Computed values

Calculations on W vacancy in Sc6WO12 [R-3] with hybrid DFT (HSE06) yield a (4+/3+) level relative to the valence band maximum of 0.99 eV, a (4+/3+) level's depth below the conduction band minimum of 3.66 eV, a (−/2−) level relative to the valence band maximum of 1.99 eV, a (−/2−) level's depth below the conduction band minimum of 2.67 eV, a (2−/6−) level relative to the valence band maximum of 2.60 eV and a (2−/6−) level's depth below the conduction band minimum of 2.06 eV.

Calculations on the Ag4 Cu3 F10 (001) surface [I4/mmm] (F termination above Ag) with DFT (r2SCAN) yield a workfunction of 4.96 eV.

Calculations on an isolated Pd solute atom in Chevrel-phase BaMo6S8 with DFT (r2SCAN) (remark: it replaces Mo; with a chemical potential of -0.27 eV for the replaced atom) yield an enthalpy of dissolution of the solute from its elemental form of 1.11 eV.

Calculations on Cl on Te's site next to a vacancy of Cd in zinc-blende CdTe [F-43m] with hybrid DFT (HSE06) (remark: shallow levels aren't counted) yield a highest stable charge state q_max of 1 e and a min. stable charge state of -1 e.

With hybrid DFT (HSE06), we obtain for Cu on the Zn site in stannite-type CuZn2GaSe4 an acceptor ionization energy (0/−) of 0.41 eV and a (0/−) level's depth below the conduction band minimum of 1.39 eV.

Calculations on a randomly mixed alloy of LuNi0.5Rh0.5O3 [Pnma] with r²SCAN+U yield a site-averaged size of the atomic-sphere spin moment on rhodium of 0.29 μ_B and a site-averaged size of the atomic-sphere spin moment on nickel of 1.48 μ_B.

With r²SCAN with HSE06 band edges, we obtain for F on O's site in Bi4V2O11 [Cm] (site 4b at 0.32 0.25 0.71, in the growth that favours it most) (remark: further charges may be stable; The perfect crystal gains by a distortion that a defect or a carrier set off in another calculation, so it is probably unstable at 0 K, and these numbers are for the undistorted form) an energy of formation for net charge +1 with the electron chemical potential at the VBM of -1.94 eV and an energy of formation for net charge 0 with the electron chemical potential at the VBM of 0.77 eV.

With r²SCAN with HSE06 band edges, we obtain for Sn on As's site in Ca3Ge2As4 [P21/c] (site 4e at 0.49 0.2 0.77) an acceptor ionization energy (0/−) of 0.49 eV and a (0/−) level's depth below the conduction band minimum of 0.73 eV.